{"formula": "BaAg10Zn2", "sg": "P-1", "case": "neutral vacant Zn site, 26-atom cell, from the pure elements", "xc": "r2SCAN meta-GGA", "E_f [eV]": 0.95}